DFT results

Crystal & Symmetry & Case & Method & Remark & Result \\
\hline
delafossite LaCuO$_{2}$ & - & vanadium-on-Cu substitution, 1 in 8 & LDA & - & total spin moment per cell 2 μ_B \\
SrAg$_{2}$GeS$_{4}$(1 1 0) surface & Pmn2$_{1}$ & 10.6 Å film & GGA-PBEsol & - & surface energy γ 0.25 J/m² \\
Ga$_{6}$PSb$_{4}$As & C2 & - & HLE17 & doubtful: the gap is so narrow that the bands may be crossed or inverted & computed bandgap 0.02 eV \\
Ni$_{5}$SiAs & P4/mmm & - & rev-vdW-DF2 & - & density of states N(E) averaged over approximately E$_{F}$ ± 0.4 eV 0.527 states/eV per atom \\
Al$_{2}$GeTe(1 1 0) surface & I$\bar{4}$2d & 19.0 Å film & PET-OMat-S (machine-learned potential) & - & surface energy γ 0.54 J/m² \\
beta-U$_{2}$N$_{3}$(0001) surface & - & 5.7 Å film & PET-OMat-S (machine-learned potential) & - & surface energy γ 1.08 J/m² \\
VIr$_{2}$Te$_{4}$Se$_{2}$ & Cm & - & r²SCAN & - & average distance from Te to its 3 nearest neighbors 2.654 Å; average distance from Se to its 3 nearest neighbors 2.576 Å \\
ordered Sr$_{0.5}$Ca$_{0.5}$Y$_2$O$_4$ & F$\bar{4}$3m, #216 & - & OFR2 & - & effective mass of electrons 0.45 m_0 \\
Rh$_{3}$Cu(11$\bar{2}$0) surface & P$\bar{6}$m2 & 6.7 Å film & HSE06 & - & computed bandgap 0.00 eV \\
Ti$_{2}$GeN(11$\bar{2}$0) surface & R$\bar{3}$m & 9.0 Å film & r²SCAN+SOC & - & surface energy γ 1.84 J/m² \\
Zr$_{3}$TiNb$_{3}$N$_{8}$ & R$\bar{3}$m & $\mathrm{V_{N}}^{0}$ defect (6-fold site), 30-atom cell & GGA-PBEsol & doubtful: the cells may differ in a second way, such as a distortion that only some of them made, so their differences needn't come from the stated change & density of states N(E) averaged over approximately E$_{F}$ ± 0.4 eV 0.352 states/eV per atom \\
Pt3Al & Pm-3m & (311) surface, 5.8 Å film & GGA-PBEsol & doubtful: the cells may differ in a second way, such as a distortion that only some of them made, so their differences needn't come from the stated change & surface energy γ 2.24 J/m² \\
Cu$_{6}$MnWSe$_{8}$ & P$\bar{4}$m2 & $\mathrm{Se_{i}}^{0}$ defect, 32-atom cell, from the pure elements & MACE-MPA-0 (machine-learned potential) & - & E$_{f}$ 1.35 eV \\
TiVO3 & R32 & neutral O vacancy (site 2 of 2), 40-atom cell & HSE06 & - & computed largest eigenvalue gap in the neighborhood of the Fermi level 1.110 eV; computed electronic gap between occupied and empty levels 1.110 eV; total spin moment per cell 0.000 μ_B; maximum spin magnetic moment on a single atom 2.089 μ_B \\
HfTiCu2Ge4 & P4mm & neutral Cu-on-Ti antisite, 32-atom cell & HSE06 & - & density of states N(E) averaged over approximately E$_{F}$ ± 0.4 eV 0.302 states/eV per atom \\
PtPdV$_{6}$Si$_{4}$ & Pm & - & HSE06 & - & computed bandgap 0.00 eV \\
MgIn$_{5}$Se$_{8}$ & I$\bar{4}$m2 & $\mathrm{C_{i}}^{0}$ defect, 28-atom cell & r²SCAN & - & density of states N(E) averaged over approximately E$_{F}$ ± 0.4 eV 0.098 states/eV per atom \\
GaAl$_{4}$As$_{2}$Sb$_{3}$(1 0 0) surface & I$\bar{4}$m2 & 6.3 Å film & HSE06 & - & computed bandgap 0.48 eV \\
Ca$_{2}$AgIn(0 0 1) surface & Pmma & 10.5 Å film & HSE06 & doubtful & density of states N(E) averaged over approximately E$_{F}$ ± 0.2 eV 0.520 states/eV per atom \\
Nb$_{2}$C & P$\bar{3}$m1 & $\mathrm{Mg_{Nb}}$ defect, 1 in 18 & r²SCAN & - & cell parameter a 3.135 Å; lattice parameter c 4.979 Å; average nearest-neighbor distance at the 3-coordinate dopant site 2.297 Å; per-atom volume change ΔV/V$_{0}$ 0.129 % \\
NaZr$_{2}$AsTe$_{2}$ & R$\bar{3}$m & $\mathrm{Na_{Te}}^{0}$ defect, 24-atom cell, from the pure elements & r²SCAN & - & E$_{f}$ 3.13 eV \\
LaIr2Zn2B & P4/mmm & Y substituting for La, 1 in 4 & BEEF-vdW & - & density of states N(E) averaged over approximately E$_{F}$ ± 0.4 eV 0.330 states/eV per atom \\
In$_{2}$Al$_{2}$NAs$_{3}$ & Amm2 & - & r²SCAN+D4 & - & density of states N(E) averaged over approximately E$_{F}$ ± 0.4 eV 0.140 states/eV per atom \\
BaIrO$_{3}$ & C2/c & $\mathrm{As_{O}}$ defect (site 5 of 5), 1 in 18 & r²SCAN & - & energy of substitution 4.23 eV \\